{"formula": "titanium niobium indium carbide (Ti3NbIn2C2)", "sg": "#156", "xc": "r²SCAN", "unscreened plasma energy of free electrons [eV]": 2.82, "least unscreened plasma energy over polarisations [eV]": 1.66, "lowest plasmon [eV]": 15.76, "sunlight absorbed by an opaque piece [%]": 48, "daylight through a 10 nm film [%]": 23, "width of hyperbolic range [eV]": 0.00}